Relaxed structures from a DFT study of these cases:
- an N vacancy with added H near the interface of Al2O3 on Al0.25Ga0.75N(0001)
- an N vacancy near the interface of Al2O3 on Al0.25Ga0.75N(0001)

They can include metastable forms and reference structures, such as a clean host or a free molecule. Learned potentials proposed many of the starting structures, and made any amorphous part.

A periodic cell (Al71Ga56H5N74O79, charge +4), relaxed in r2SCAN:
285
Lattice="11.4785 0 0 -0.4415 11.47 0 -0.3357 -0.4538 23.5157" pbc="T T T"
N 3.488 0.895 0.027
N 5.574 3.182 0.036
N 2.523 4 0.123
N 7.841 5.496 0.07
N 0.798 10.095 0.069
N 0.355 1.685 0.208
N 8.721 2.405 0.161
N 10.952 4.792 0.161
N 4.71 6.294 0.204
N 6.918 8.602 0.191
N 6.533 0.17 0.328
N 1.734 7.081 0.281
N 10.043 7.845 0.326
N 3.945 9.338 0.267
N 9.114 10.931 0.328
Al 5.173 1.46 0.732
Ga 2.177 2.182 0.73
Ga 7.347 3.721 0.692
Ga 10.473 2.997 0.767
Ga 4.318 4.469 0.763
Ga 1.229 5.259 0.822
Ga 9.566 6.008 0.821
Ga 6.537 6.771 0.776
Al 3.484 7.577 0.844
Ga 0.355 8.352 0.85
Ga 2.561 10.628 0.766
Ga 10.954 11.34 0.806
Al 8.281 0.722 0.885
Ga 8.668 9.098 0.893
Al 5.665 9.842 0.867
N 5.171 1.389 2.69
N 2.152 2.163 2.718
N 10.514 2.962 2.719
N 7.393 3.72 2.696
N 4.316 4.483 2.732
N 6.523 6.79 2.735
N 3.397 7.551 2.736
N 2.551 10.665 2.738
N 8.24 0.677 2.771
N 1.24 5.298 2.772
N 9.61 6.007 2.773
N 0.395 8.298 2.796
N 8.728 9.084 2.815
N 5.662 9.887 2.76
N 10.949 11.365 2.755
Al 6.504 0.176 3.336
Al 3.444 0.925 3.333
Ga 0.36 1.688 3.345
Ga 8.734 2.47 3.343
Ga 5.638 3.189 3.315
Ga 2.548 3.974 3.331
Ga 7.83 5.496 3.349
Ga 4.754 6.279 3.338
Ga 3.869 9.352 3.329
Ga 10.949 4.74 3.374
Al 1.683 7.039 3.371
Ga 10.071 7.799 3.37
Ga 6.958 8.567 3.388
Ga 0.803 10.104 3.383
Ga 9.167 10.881 3.377
N 6.527 0.162 5.263
N 3.415 0.882 5.293
N 0.311 1.705 5.323
N 8.788 2.465 5.314
N 5.649 3.2 5.307
N 2.547 3.97 5.3
N 10.931 4.69 5.346
N 7.817 5.525 5.315
N 4.801 6.299 5.311
N 1.669 7.022 5.281
N 10.042 7.819 5.334
N 3.844 9.362 5.295
N 0.826 10.107 5.347
N 9.185 10.82 5.346
N 7 8.536 5.35
Ga -0.082 -0.102 5.944
Ga 8.312 0.669 5.885
Ga 5.196 1.418 5.871
Ga 2.087 2.196 5.89
Al 10.504 2.947 5.935
Ga 7.432 3.722 5.898
Ga 4.318 4.503 5.866
Ga 1.22 5.244 5.932
Ga 9.61 6.009 5.902
Al 6.539 6.783 5.894
Ga 3.434 7.558 5.896
Ga 0.347 8.306 5.919
Al 8.743 9.063 5.905
Ga 5.641 9.824 5.87
Al 2.552 10.589 5.882
N 4.269 4.484 7.832
N 6.545 6.768 7.798
N 8.767 9.069 7.815
N 5.598 9.813 7.833
N 2.573 10.567 7.823
N -0.035 -0.072 7.941
N 8.323 0.687 7.862
N 2.063 2.219 7.923
N 10.5 2.886 7.867
N 7.454 3.675 7.88
N 1.256 5.201 7.93
N 9.625 5.988 7.861
N 3.439 7.6 7.869
N 0.357 8.29 7.892
N 5.18 1.42 7.962
Ga 3.362 0.893 8.266
Ga 6.583 0.089 8.383
Ga 5.648 3.282 8.374
Ga 4.767 6.288 8.398
Ga 6.989 8.568 8.413
Al 3.877 9.341 8.448
Al 0.333 1.686 8.506
Al 8.758 2.424 8.463
Al 2.576 3.963 8.464
Ga 10.913 4.702 8.488
Ga 7.86 5.499 8.46
Ga 1.689 7.024 8.48
Ga 10.063 7.763 8.484
Ga 0.814 10.053 8.511
Ga 9.205 10.846 8.456
N 4.774 6.249 10.333
N 6.523 0.098 10.368
N 8.768 2.429 10.375
N 5.584 3.24 10.397
N 2.661 3.95 10.393
N 7.819 5.484 10.428
N 10.067 7.718 10.448
N 6.973 8.645 10.359
N 3.873 9.408 10.358
N 9.22 10.846 10.427
O 3.395 0.858 10.532
Ga 5.243 1.422 10.473
N 0.34 1.687 10.489
N 10.881 4.668 10.473
N 1.713 6.999 10.473
N 0.883 10.03 10.537
Ga 7.405 3.683 10.948
Ga 1.226 5.186 10.887
Ga 6.52 6.826 10.933
Ga -0.063 -0.153 10.991
Al 4.368 4.551 10.982
Ga 3.506 7.574 10.957
Ga 8.77 9.065 11.011
Al 5.635 9.833 10.952
Ga 8.302 0.639 11.066
Ga 2.061 2.285 11.133
Al 10.452 2.925 11.053
Ga 0.334 8.164 11.117
Al 2.6 10.552 11.141
Ga 9.55 5.968 11.171
H 0.524 10.04 12.524
H 8.242 0.582 12.594
O 1.104 5.008 12.724
O 6.608 7.262 12.71
O 5.403 9.869 12.691
O 7.24 3.36 12.802
O 4.692 4.719 12.762
O 3.881 7.495 12.767
O 9.098 8.906 12.839
O 10.379 2.977 12.886
O -0.104 10.648 12.948
O 2.642 10.817 12.931
O 1.935 2.454 12.982
O 9.067 6.066 13.037
O 0.244 7.863 13.075
Al 8.152 7.588 13.539
Al 0.446 3.62 13.704
Al 5.365 8.259 13.683
Al 8.729 2.873 13.772
Al 5.745 3.68 13.833
Al 3.946 6.063 13.792
Al 0.817 6.355 13.839
Al 4.254 10.703 13.772
Al 10.524 9.044 14.1
Al 1.608 -0.276 14.353
O 5.415 0.618 14.606
O 8.598 1.29 14.582
Al 2.736 2.464 14.597
O -0.295 5.181 14.705
O 2.397 6.16 14.658
O 6.98 8.52 14.715
Al 9.349 5.681 14.833
O 4.165 3.555 14.872
O 5.106 6.73 14.899
O 4.352 9.341 14.865
O 0.311 0.802 14.974
O 9.69 7.577 15.009
O 9.015 3.946 15.085
O 9.424 10.198 15.094
O 2.932 0.768 15.155
O 6.673 3.002 15.174
O 0.701 9.645 15.153
Al 10.056 0.46 15.266
O 1.26 3.16 15.285
Al 6.951 1.123 15.384
O 7.525 5.862 15.48
Al 7.938 9.562 15.821
Al 6.501 7.229 16.021
Al 7.512 4.195 16.256
O 7.166 11.031 16.324
Al 4.418 0.809 16.36
Al 2.385 6.445 16.423
Al -0.184 4.991 16.543
Al 0.527 1.92 16.555
Al 4.063 9.085 16.563
O 10.255 1.369 16.729
Al 4.376 3.944 16.67
O 2.556 8.179 16.676
O 9.696 5.762 16.827
O 0.708 6.436 16.782
Al 0.966 9.076 16.817
O 7.956 8.186 16.945
O 6.073 1.338 16.973
Al 9.622 7.546 16.977
O 3.764 2.349 17.13
O 5.308 7.954 17.208
O 5.948 4.512 17.287
O 3.224 5.17 17.282
O 10.751 8.866 17.329
O 3.936 10.711 17.265
O -0.082 3.473 17.406
O 8.501 3.776 17.703
Al 7.098 0.3 17.891
O 1.455 1.292 17.945
Al 9.527 2.399 17.938
O 1.549 9.806 18.373
O 8.438 1.114 18.594
Al 9.055 5.31 18.634
Al 3.312 2.282 18.868
O 9.692 7.157 18.879
Al 5.06 7.612 18.949
Al 10.258 9.265 19.032
Al 1.509 -0.068 19.099
O 5.869 10.729 19.066
O 2.106 3.609 19.197
Al 5.883 4.6 19.152
O 3.732 8.76 19.235
O 8.647 10.066 19.184
Al 4.059 10.595 19.229
O -0.653 10.969 19.219
Al 0.282 3.397 19.295
O 10.71 4.908 19.324
Al 2.904 5.255 19.279
O 4.621 5.951 19.311
O 1.67 6.59 19.327
O 3.379 0.553 19.436
O 10.524 2.124 19.394
Al 9.811 0.427 19.55
O 4.798 3.208 19.521
Al 1.942 8.391 19.548
O 7.532 5.164 19.616
Al -0.189 6.608 19.712
Al 7.083 9.646 19.735
O 6.493 8.041 19.796
O 0.11 8.443 19.966
O 1.583 -0.333 21.021
O 6.718 2.025 21.212
O 0.52 3.552 21.188
O 3.019 5.058 21.178
O 3.964 10.55 21.184
O 9.285 0.56 21.275
O 3.39 2.218 21.407
O 5.779 4.695 21.39
O 10.768 6.253 21.436
O 2.045 8.595 21.356
Al 5.224 2.855 21.455
O 8.95 3.785 21.468
O 7.214 9.71 21.5
Al 3.165 0.389 21.573
Al 7.59 5.065 21.552
O 8 6.863 21.617
O 4.811 7.578 21.591
O 10 9.209 21.601
Al 0.47 9.535 21.643
Al 8.328 2.058 21.783
Al 2.215 3.566 21.756
Al 10.593 4.452 21.802
Al 6.614 8.016 21.759
Al 4.451 5.833 21.854
Al 3.665 8.941 21.92
Al 9.613 7.466 22.016
Al 8.736 10.421 22.023
H 0.014 1.208 22.701
H 6.23 -0.305 22.818
H 1.37 6.644 22.775

A periodic cell (Al71Ga56H5N74O79, charge +4), relaxed in r2SCAN:
285
Lattice="11.4785 0 0 -0.4415 11.47 0 -0.3357 -0.4538 23.5157" pbc="T T T"
N 3.486 0.891 0.031
N 5.571 3.173 0.037
N 2.517 3.989 0.085
N 7.846 5.484 0.077
N 0.794 10.086 0.077
N 0.353 1.675 0.213
N 8.724 2.398 0.178
N 10.957 4.772 0.181
N 4.712 6.286 0.223
N 6.919 8.593 0.198
N 6.533 0.162 0.335
N 1.736 7.07 0.281
N 10.052 7.827 0.306
N 3.946 9.332 0.275
N 9.115 10.922 0.324
Al 5.173 1.449 0.74
Ga 2.175 2.179 0.73
Ga 7.346 3.712 0.71
Ga 10.476 2.978 0.793
Ga 4.308 4.457 0.762
Ga 1.24 5.246 0.826
Ga 9.57 5.999 0.832
Ga 6.542 6.763 0.789
Ga 2.56 10.621 0.775
Ga 10.952 11.331 0.815
Al 8.282 0.71 0.894
Al 3.485 7.571 0.856
Ga 0.356 8.34 0.852
Ga 8.676 9.086 0.888
Al 5.668 9.833 0.877
N 5.175 1.379 2.693
N 2.156 2.155 2.716
N 10.519 2.949 2.735
N 7.398 3.708 2.705
N 4.316 4.47 2.73
N 6.53 6.777 2.743
N 3.401 7.54 2.742
N 2.555 10.656 2.742
N 8.247 0.665 2.776
N 1.247 5.286 2.774
N 9.617 5.996 2.778
N 0.399 8.286 2.795
N 8.739 9.071 2.81
N 5.669 9.875 2.767
N 10.954 11.355 2.758
Al 6.512 0.165 3.344
Al 3.447 0.917 3.341
Ga 5.64 3.179 3.323
Ga 2.551 3.961 3.345
Ga 4.758 6.266 3.343
Ga 3.875 9.341 3.337
Ga 0.368 1.676 3.359
Ga 8.739 2.456 3.36
Ga 10.956 4.728 3.387
Ga 7.838 5.484 3.362
Al 1.687 7.028 3.378
Ga 10.078 7.789 3.383
Ga 6.97 8.556 3.394
Ga 0.806 10.092 3.39
Ga 9.174 10.867 3.386
N 6.541 0.15 5.264
N 3.421 0.872 5.296
N 0.321 1.694 5.331
N 8.799 2.452 5.328
N 5.658 3.191 5.308
N 2.552 3.958 5.311
N 7.829 5.512 5.322
N 4.81 6.286 5.313
N 1.674 7.01 5.283
N 10.052 7.807 5.342
N 3.854 9.347 5.297
N 0.832 10.094 5.346
N 9.197 10.807 5.348
N 10.938 4.677 5.358
N 7.017 8.523 5.354
Ga 8.328 0.652 5.9
Ga 5.208 1.405 5.876
Ga 2.092 2.184 5.912
Ga 7.442 3.709 5.909
Ga 4.326 4.492 5.873
Ga 1.225 5.237 5.946
Ga 9.62 6 5.918
Al 6.549 6.77 5.899
Ga 3.44 7.541 5.902
Ga 0.358 8.296 5.934
Al 8.759 9.055 5.923
Ga 5.655 9.812 5.867
Al 2.559 10.574 5.886
Ga -0.071 -0.114 5.957
Al 10.516 2.932 5.955
N 4.274 4.472 7.837
N 6.558 6.753 7.801
N 8.791 9.065 7.831
N 5.619 9.797 7.824
N 2.585 10.542 7.81
N -0.017 -0.08 7.94
N 8.348 0.669 7.873
N 5.203 1.407 7.935
N 10.516 2.867 7.891
N 7.465 3.663 7.891
N 1.258 5.197 7.939
N 9.637 5.979 7.875
N 3.446 7.574 7.873
N 0.371 8.28 7.901
N 2.069 2.208 7.951
Ga 3.383 0.868 8.261
Ga 6.603 0.075 8.373
Ga 5.654 3.265 8.369
Ga 4.782 6.273 8.406
Ga 7.01 8.553 8.41
Al 3.895 9.319 8.424
Al 8.769 2.408 8.477
Al 2.576 3.966 8.466
Ga 10.919 4.689 8.507
Ga 7.873 5.488 8.472
Ga 1.692 7.014 8.509
Ga 10.084 7.754 8.507
Ga 0.82 10.048 8.535
Ga 9.243 10.841 8.503
Al 0.339 1.656 8.551
O 3.424 0.814 10.342
N 4.795 6.229 10.344
N 3.916 9.367 10.327
N 6.548 0.082 10.357
N 8.774 2.414 10.387
N 5.577 3.226 10.393
N 2.652 3.969 10.409
N 7.835 5.472 10.443
N 6.999 8.623 10.352
Ga 5.27 1.401 10.457
N 10.876 4.653 10.491
N 1.714 6.984 10.512
N 10.098 7.717 10.467
N 0.911 10.021 10.525
N 9.28 10.85 10.468
N 0.361 1.656 10.578
Ga 7.405 3.67 10.939
Ga 1.2 5.178 10.932
Ga 6.542 6.815 10.945
Ga 3.52 7.556 10.943
Al 5.667 9.814 10.93
Ga 2.13 2.242 10.987
Al 4.369 4.539 10.993
Ga 8.792 9.066 10.997
Al 2.633 10.515 11.048
Ga 8.333 0.615 11.081
Al 10.451 2.91 11.083
Ga 9.562 5.976 11.192
Ga 0.363 8.218 11.171
Ga -0.445 11.234 11.245
H 8.21 0.579 12.604
O 6.636 7.241 12.727
O 5.5 9.855 12.675
H 3.074 0.973 12.754
O 2.838 1.984 12.752
O 7.159 3.36 12.788
O 4.635 4.72 12.789
O 0.985 4.95 12.786
O 3.896 7.521 12.76
O 9.088 8.944 12.827
O 2.872 10.966 12.754
O 10.253 3.025 12.914
O 9.102 6.081 13.073
O 0.222 7.852 13.075
O -0.148 10.707 13.058
Al 8.184 7.623 13.552
Al 5.393 8.266 13.663
Al 4.353 10.725 13.717
Al 8.599 2.91 13.813
Al 5.673 3.645 13.828
Al 3.943 6.099 13.787
Al 0.064 3.849 13.875
Al 0.811 6.395 13.852
Al 10.542 9.17 14.014
Al 2.768 2.389 14.515
Al 0.979 11.108 14.47
O 5.384 0.667 14.6
O 8.534 1.312 14.592
O 2.388 6.17 14.651
O 6.96 8.536 14.713
O 4.38 9.382 14.831
O 1.198 3.011 14.91
O 4.143 3.5 14.912
O -0.295 5.324 14.876
Al 9.322 5.759 14.907
O 5.083 6.754 14.911
O 9.595 7.646 15.02
O 9.013 4.009 15.078
O 9.366 10.247 15.108
O 0.256 0.719 15.21
O 2.859 0.702 15.162
O 6.688 3.034 15.152
O 0.639 9.526 15.195
Al 9.977 0.503 15.324
Al 6.906 1.148 15.397
O 7.493 5.898 15.54
Al 7.894 9.6 15.802
Al 6.467 7.273 16.027
Al 7.458 4.239 16.257
O 7.106 11.058 16.329
Al 4.351 0.809 16.37
Al 2.414 6.502 16.404
Al 4.08 9.128 16.525
Al 0.486 1.943 16.569
O 10.139 1.597 16.692
Al 4.305 3.924 16.695
O 2.617 8.21 16.651
Al -0.188 5.215 16.815
O 0.705 6.728 16.794
Al 0.897 8.866 16.839
O 9.644 5.877 16.86
O 6.021 1.375 16.977
Al 9.521 7.657 16.981
O 7.87 8.264 16.977
O 3.694 2.332 17.185
O 5.285 7.981 17.215
O 0.256 3.599 17.274
O 5.892 4.485 17.292
O 3.154 5.177 17.274
O 3.941 10.722 17.276
O 10.66 8.924 17.383
O 8.473 3.862 17.695
Al 7.009 0.293 17.892
O 1.326 1.33 18.025
Al 9.322 2.403 17.982
O 1.505 9.755 18.364
O 8.35 1.094 18.63
Al 9.022 5.397 18.639
O 9.634 7.202 18.945
Al 5.044 7.621 18.949
Al 3.37 2.281 18.966
O 10.814 4.991 19.039
Al 1.485 -0.093 19.085
Al 10.22 9.276 19.095
O 5.832 10.722 19.086
Al 0.336 3.37 19.177
Al 5.879 4.603 19.157
O 8.618 10.1 19.217
Al 4.032 10.578 19.241
O 10.45 2.209 19.317
O 2.167 3.611 19.263
Al 2.897 5.282 19.298
O 4.614 5.948 19.29
O 1.663 6.603 19.332
O 3.716 8.756 19.27
O -0.68 10.984 19.268
O 3.349 0.525 19.414
Al 9.788 0.449 19.555
O 4.859 3.18 19.551
O 7.522 5.175 19.63
Al 1.932 8.4 19.569
Al -0.196 6.63 19.708
Al 7.058 9.652 19.747
O 6.478 8.044 19.802
O 0.099 8.437 19.995
O 1.578 -0.351 21.027
O 0.49 3.567 21.117
O 6.727 2.013 21.235
O 3.017 5.081 21.19
O 3.95 10.549 21.195
O 9.299 0.577 21.284
O 3.384 2.204 21.366
O 5.774 4.697 21.406
O 10.708 6.179 21.377
O 2.037 8.583 21.377
Al 5.241 2.849 21.482
O 8.95 3.779 21.46
O 7.195 9.715 21.511
Al 3.149 0.375 21.589
Al 7.582 5.063 21.571
O 7.979 6.859 21.624
O 4.806 7.571 21.602
O 9.979 9.195 21.59
Al 2.197 3.568 21.702
Al 0.466 9.53 21.661
Al 8.332 2.055 21.81
Al 10.589 4.407 21.844
Al 6.603 8.016 21.769
Al 4.45 5.832 21.883
Al 3.659 8.936 21.928
Al 9.601 7.443 21.996
Al 8.728 10.421 22.018
H 0.004 1.196 22.707
H 6.232 -0.315 22.824
H 1.39 6.634 22.774

A periodic cell (Al71Ga56H5N74O79, charge +2), relaxed in r2SCAN:
285
Lattice="11.4785 0 0 -0.4415 11.47 0 -0.3357 -0.4538 23.5157" pbc="T T T"
N 3.485 0.89 0.02
N 5.571 3.179 0.033
N 2.519 4.001 0.115
N 10.948 4.79 0.149
N 7.838 5.495 0.064
N 0.796 10.091 0.066
N 0.353 1.683 0.203
N 8.719 2.402 0.151
N 4.706 6.292 0.206
N 6.915 8.597 0.185
N 6.531 0.167 0.319
N 1.731 7.08 0.281
N 10.038 7.842 0.322
N 3.942 9.332 0.259
N 9.111 10.927 0.323
Al 5.17 1.458 0.729
Ga 2.177 2.181 0.727
Ga 7.343 3.72 0.69
Ga 10.47 2.997 0.764
Ga 4.315 4.465 0.764
Ga 1.225 5.256 0.82
Ga 9.562 6.004 0.819
Ga 6.535 6.768 0.781
Ga 2.561 10.625 0.765
Ga 10.952 11.338 0.807
Al 8.279 0.72 0.88
Al 3.482 7.576 0.85
Ga 0.351 8.351 0.852
Ga 8.663 9.096 0.894
Al 5.661 9.839 0.862
N 5.17 1.392 2.678
N 2.153 2.167 2.708
N 10.514 2.965 2.714
N 7.396 3.724 2.688
N 4.314 4.487 2.727
N 6.521 6.796 2.738
N 3.398 7.557 2.739
N 2.552 10.666 2.731
N 8.24 0.681 2.76
N 1.242 5.301 2.769
N 9.61 6.011 2.769
N 0.394 8.301 2.795
N 8.724 9.089 2.813
N 5.66 9.891 2.751
N 10.948 11.367 2.752
Al 6.505 0.18 3.337
Al 3.444 0.929 3.337
Ga 0.364 1.692 3.349
Ga 5.638 3.193 3.316
Ga 2.551 3.974 3.344
Ga 3.873 9.36 3.347
Ga 8.732 2.472 3.352
Ga 10.95 4.744 3.378
Ga 7.83 5.5 3.356
Ga 4.752 6.279 3.352
Al 1.685 7.043 3.378
Ga 10.068 7.805 3.377
Ga 6.952 8.578 3.402
Ga 0.806 10.109 3.39
Ga 9.163 10.888 3.387
N 6.531 0.173 5.244
N 3.413 0.888 5.275
N 0.318 1.713 5.315
N 8.791 2.472 5.315
N 5.654 3.21 5.283
N 2.554 3.972 5.307
N 10.938 4.699 5.342
N 7.818 5.54 5.314
N 4.801 6.304 5.317
N 1.675 7.029 5.281
N 10.041 7.832 5.331
N 3.851 9.377 5.308
N 0.831 10.116 5.344
N 9.18 10.832 5.346
N 6.993 8.558 5.36
Ga -0.083 -0.093 5.95
Ga 8.299 0.676 5.917
Ga 5.2 1.428 5.882
Ga 2.095 2.193 5.916
Al 10.511 2.953 5.938
Ga 7.426 3.73 5.911
Ga 4.332 4.498 5.895
Ga 1.23 5.25 5.946
Ga 9.615 6.019 5.908
Al 6.538 6.801 5.904
Ga 3.44 7.571 5.915
Ga 0.351 8.315 5.927
Al 8.742 9.077 5.921
Ga 5.644 9.864 5.917
Al 2.555 10.609 5.904
N 4.289 4.476 7.848
N 6.546 6.801 7.798
N 8.768 9.084 7.822
N 2.575 10.591 7.836
N -0.039 -0.064 7.919
N 8.309 0.702 7.882
N 5.183 1.438 7.865
N 2.07 2.214 7.942
N 10.52 2.896 7.855
N 7.457 3.694 7.87
N 1.272 5.213 7.935
N 9.639 6.002 7.856
N 3.451 7.617 7.881
N 0.362 8.3 7.883
N 5.6 9.882 7.879
Ga 3.415 0.915 8.315
Al 8.769 2.446 8.447
Ga 7.862 5.523 8.446
Ga 4.778 6.285 8.41
Ga 6.979 8.611 8.431
Ga 6.536 0.198 8.517
Al 0.33 1.673 8.535
Ga 5.658 3.224 8.459
Al 2.591 3.962 8.476
Ga 10.924 4.71 8.493
Ga 1.695 7.043 8.498
Ga 10.071 7.779 8.496
Al 3.88 9.369 8.472
Ga 0.804 10.071 8.53
Ga 9.21 10.866 8.478
N 8.799 2.473 10.338
N 4.788 6.256 10.34
N 5.674 3.281 10.384
N 2.672 3.951 10.402
N 7.857 5.564 10.406
N 10.078 7.741 10.45
N 6.954 8.689 10.371
N 3.872 9.426 10.38
N 9.258 10.845 10.43
N 6.549 0.215 10.47
O 3.12 0.772 10.527
N 0.287 1.661 10.5
N 10.902 4.682 10.473
N 1.718 7.022 10.485
N 0.84 9.996 10.505
Ga 7.467 3.769 10.886
Ga 1.247 5.211 10.891
Ga 6.526 6.863 10.944
Ga 8.385 0.66 11.037
Al 10.454 2.933 11.048
Al 4.419 4.53 10.976
Ga 3.526 7.576 10.96
Ga 8.762 9.081 10.999
Al 5.639 9.922 10.976
H 3.893 1.039 11.099
Ga 1.947 2.336 11.136
Ga 9.578 6.002 11.17
Ga 0.334 8.21 11.16
Al 2.5 10.435 11.176
Ga -0.491 11.25 11.197
Ga 5.689 1.659 11.515
H 8.431 0.716 12.574
O 7.292 3.315 12.731
O 1.105 4.997 12.723
O 6.625 7.284 12.725
O 5.399 9.889 12.715
O 4.699 4.695 12.763
O 3.903 7.484 12.767
O 9.083 8.925 12.822
O 10.378 2.978 12.884
O 2.614 10.777 12.926
O 1.842 2.433 12.986
O 9.063 6.064 13.022
O -0.224 10.688 12.986
O 0.232 7.833 13.069
Al 8.18 7.606 13.556
Al 8.729 2.833 13.746
Al 5.632 3.384 13.681
Al 0.437 3.612 13.701
Al 5.365 8.275 13.685
Al 3.992 6.04 13.781
Al 0.823 6.348 13.833
Al 4.221 10.72 13.776
Al 10.573 9.166 13.972
Al 1.111 11.134 14.221
O 8.613 1.271 14.617
Al 2.69 2.394 14.57
O 2.418 6.147 14.637
O 5.433 0.521 14.73
O -0.304 5.168 14.691
O 6.975 8.534 14.732
O 4.116 3.464 14.842
Al 9.334 5.669 14.812
O 5.101 6.749 14.915
O 4.316 9.331 14.854
O 0.356 0.786 15.04
O 8.984 3.935 15.05
O 9.65 7.562 14.986
O 2.938 0.712 15.111
O 6.643 2.945 15.096
O 0.708 9.621 15.127
O 9.429 10.186 15.111
Al 10.096 0.442 15.257
O 1.25 3.157 15.299
Al 6.968 1.099 15.421
O 7.528 5.859 15.517
Al 7.949 9.562 15.831
Al 6.504 7.233 16.014
Al 7.471 4.159 16.187
Al 4.432 0.777 16.34
Al 2.403 6.425 16.396
O 7.171 11.016 16.372
Al -0.172 4.962 16.513
Al 4.061 9.074 16.546
Al 0.533 1.897 16.565
Al 4.35 3.894 16.61
O 10.258 1.337 16.749
O 2.557 8.159 16.69
O 9.718 5.746 16.825
O 0.731 6.39 16.77
Al 0.972 9.079 16.783
Al 9.624 7.535 16.916
O 6.084 1.353 17.011
O 7.962 8.188 16.96
O 3.754 2.307 17.123
O 5.92 4.452 17.242
O 5.311 7.959 17.213
O 3.227 5.138 17.262
O 10.767 8.835 17.316
O 3.942 10.691 17.285
O -0.099 3.458 17.412
O 8.48 3.757 17.657
Al 7.093 0.298 17.916
Al 9.517 2.39 17.928
O 1.462 1.315 17.997
O 1.548 9.8 18.364
O 8.433 1.112 18.619
Al 9.044 5.296 18.589
Al 3.276 2.256 18.842
O 9.69 7.149 18.869
Al 5.055 7.599 18.942
Al 10.253 9.237 19.003
Al 1.506 -0.086 19.106
Al 5.872 4.567 19.088
O 5.868 10.717 19.088
O 2.098 3.608 19.197
O 8.651 10.051 19.19
Al 4.057 10.578 19.222
O -0.655 10.949 19.204
Al 0.272 3.385 19.287
O 10.684 4.888 19.34
Al 2.905 5.242 19.256
O 4.624 5.933 19.285
O 1.661 6.574 19.323
O 3.726 8.741 19.253
O 10.514 2.115 19.396
Al 9.814 0.416 19.543
O 3.378 0.536 19.454
O 4.781 3.194 19.518
Al 1.933 8.376 19.534
O 7.514 5.14 19.586
Al -0.204 6.595 19.697
Al 7.085 9.625 19.727
O 6.486 8.026 19.799
O 0.103 8.433 19.959
O 1.574 -0.346 21.022
O 6.71 2.016 21.209
O 0.516 3.542 21.185
O 3.02 5.053 21.17
O 3.961 10.536 21.188
O 9.286 0.549 21.273
O 2.036 8.581 21.35
O 3.382 2.211 21.41
Al 5.215 2.853 21.435
O 5.772 4.686 21.401
O 10.769 6.251 21.433
O 8.939 3.778 21.461
Al 7.577 5.054 21.53
O 7.218 9.693 21.495
Al 3.164 0.381 21.562
O 7.997 6.85 21.605
O 4.807 7.563 21.591
O 10 9.197 21.608
Al 0.463 9.521 21.638
Al 2.212 3.563 21.747
Al 8.324 2.049 21.774
Al 10.585 4.448 21.784
Al 6.609 8.003 21.755
Al 4.449 5.82 21.858
Al 3.657 8.926 21.91
Al 9.609 7.457 22.012
Al 8.736 10.41 22.018
H 0.011 1.205 22.697
H 6.225 -0.308 22.808
H 1.37 6.646 22.775
